r²SCAN+U+rVV10 gives Bi2W3O12 (space group P63) a shear modulus of 32 GPa and a Young's modulus of 83 GPa.
DFT-r2SCAN predicts that W3Sb (space group P4/nmm) has a mean surface energy of the equilibrium shape of 0.30 J/m², a share of the equilibrium shape on its main form of face of 88 %, a flatness of the equilibrium shape of 15.33, an elongation of the equilibrium shape of 1 and a sphericity of the equilibrium shape of 0.35.